Mn3Pd4Cu (space group Fmmm) by r2SCAN + spin-orbit coupling => magnetic anisotropy constant 0.30 MJ/m³, magnetic anisotropy energy 0.073 meV per magnetic atom
Ta3Cr8Ga (space group P3m1, no. 156) by DFT (r2SCAN) => permittivity at 633 nm (ε1) 8.5, permittivity at 633 nm (ε2) 35
Mg2PdSn (space group P4/mmm) by DFT (r2SCAN) => unscreened plasma energy of free electrons 7.58 eV, least unscreened plasma energy over polarisations 6.55 eV, lowest plasmon 12.23 eV, plasmonic quality −ε1/ε2 at 633 nm 2.4, sunlight absorbed by an opaque piece 20 %, daylight through a 10 nm film 33 %
Y2MgSe4 (space group Pnma, no. 62) by r2SCAN+rVV10 => electron mass (along b) 0.31 m_e, electron mass (along a) 1.1 m_e, electron mass (along c) 2.5 m_e